When 4Ha-Se₂Ta is calculated with r²SCAN+D3(BJ), the lattice constant a is 3.450 angstrom, the unit cell dimension c is 25.68 angstrom, the D_calc is 8.501 g/cm^3 and the average nearest-neighbour interatomic distance is 2.593 angstrom. Experiment gives it a = 3.43, c = 25.55 Å (4H(a)) and a density of 8.665 g/cm³ (4Ha). We ran GGA-PBEsol on InMn₂Rh₃ in P4/mmm, no. 123 and found that its lattice constant a is 3.051 angstrom, its unit cell dimension c is 9.216 angstrom, its D_calc is 10.32 g/cm^3, its average nearest-neighbour interatomic distance is 2.622 angstrom, its smallest first-neighbour distance of indium is 2.754 angstrom and its maximum first-shell bond length around indium is 3.150 angstrom. When CuNiTi₄ in P4/mmm, no. 123 (at a pressure of 2 GPa) is calculated with r²SCAN, the lattice constant a is 2.950 angstrom, the unit cell dimension c is 10.09 angstrom, the D_calc is 5.934 g/cm^3, the average nearest-neighbour interatomic distance is 2.632 angstrom, the smallest first-neighbour distance of nickel is 2.588 angstrom and the maximum first-shell bond length around nickel is 2.588 angstrom. We ran r²SCAN on WPO4F in C2/c (-1% biaxial strain in the (001) plane) and found that its lattice constant a is 6.973 angstrom, its unit-cell edge length b is 7.818 angstrom, its unit cell dimension c is 7.489 angstrom, its D_calc is 5.409 g/cm^3, its average nearest-neighbour interatomic distance is 1.664 angstrom and its smallest first-neighbour distance of tungsten is 1.989 angstrom. We ran r²SCAN+D3(BJ) on C₁₀H₈BrN₃O₂ in P2₁/m, no. 11 (under biaxial strain of -2% in the (001) plane) and found that its lattice constant a is 6.783 angstrom, its unit-cell edge length b is 6.599 angstrom, its unit cell dimension c is 11.45 angstrom, its D_calc is 1.900 g/cm^3, its average nearest-neighbour interatomic distance is 1.201 angstrom and its smallest first-neighbour distance of nitrogen is 1.235 angstrom. We ran r²SCAN on N₄Ti₃V₂ in C2/m, no. 12 (at a pressure of 8 GPa) and found that its lattice constant a is 9.666 angstrom, its unit-cell edge length b is 2.919 angstrom, its unit cell dimension c is 7.303 angstrom, its D_calc is 5.745 g/cm^3, its average nearest-neighbour interatomic distance is 2.010 angstrom and its smallest first-neighbour distance of vanadium is 1.952 angstrom. When Co₂FeNiS₆ in R3, no. 146 (+0.75% uniaxial deformation along [0001]) is calculated with GGA-PBEsol, the lattice constant a is 5.620 angstrom, the unit cell dimension c is 14.92 angstrom, the D_calc is 5.187 g/cm^3, the average nearest-neighbour interatomic distance is 2.184 angstrom, the smallest first-neighbour distance of cobalt is 2.177 angstrom and the maximum first-shell bond length around cobalt is 2.273 angstrom. We ran r²SCAN on IrPSi in Pmn2₁, no. 31 (under biaxial strain of +1.5% in the (010) plane) and found that its lattice constant a is 2.910 angstrom, its unit-cell edge length b is 5.238 angstrom, its unit cell dimension c is 6.108 angstrom, its D_calc is 8.963 g/cm^3, its average nearest-neighbour interatomic distance is 2.328 angstrom and its smallest first-neighbour distance of silicon is 2.303 angstrom.